delafossite AgScO2 (01-15) surface, terminated by half a layer of Ag over O
functional: r2SCAN
change in distance of the outermost Ag atoms from the slab midplane on relaxation: -0.64 Å

Sr8Mn2FeN8 (110) surface (C2/m), terminated by Sr over N
functional: r2SCAN
change in distance of the outermost Sr atoms from the slab midplane on relaxation: -0.09 Å

Bi2Se3 (100) surface (C2/m), terminated by Se over Bi and Se
functional: r2SCAN+rVV10
change in distance of the outermost Se atoms from the slab midplane on relaxation: -0.16 Å

YVB4 (Pbam), (010) surface, ending in 2 B over Y
functional: r2SCAN
change in distance of the outermost B atoms from the slab midplane on relaxation: -0.13 Å

BaNiF6 (01-12) surface (R-3m), terminated by F over 2 F
functional: r2SCAN+U
change in distance of the outermost F atoms from the slab midplane on relaxation: -0.04 Å

orthorhombic CsCaI3 (001) surface, terminated by 2 I over I
functional: r2SCAN+rVV10
change in distance of the outermost I atoms from the slab midplane on relaxation: 0.05 Å

MgZnS2 (010) surface (Pna2_1), terminated by MgZnS2 over MgZnS2, pattern: 1 of 2 that end so
functional: r2SCAN
change in distance of the outermost S atoms from the slab midplane on relaxation: 0.10 Å
change in distance of the outermost Mg atoms from the slab midplane on relaxation: -0.35 Å
change in distance of the outermost Zn atoms from the slab midplane on relaxation: -0.45 Å

MnFeTe2 (001) surface (P-4m2), terminated by Te over MnFe
functional: r2SCAN+rVV10
change in distance of the outermost Te atoms from the slab midplane on relaxation: 0.01 Å

Sr3CaGe2 (121) surface (Ibam), terminated by Sr over Sr and SrCa
functional: r2SCAN
change in distance of the outermost Sr atoms from the slab midplane on relaxation: -0.70 Å

LiTbSe2 (10-17) surface (R-3m), terminated by half a layer of Li over Se
functional: r2SCAN
change in distance of the outermost Li atoms from the slab midplane on relaxation: -0.44 Å

KCuUS3 (010) surface (Cmcm), terminated by K over 2 S
functional: r2SCAN
change in distance of the outermost K atoms from the slab midplane on relaxation: -0.41 Å

Bi2O2(SeO4) (Ccce), (011) surface, terminated by O over Bi
functional: r2SCAN
change in distance of the outermost O atoms from the slab midplane on relaxation: -0.03 Å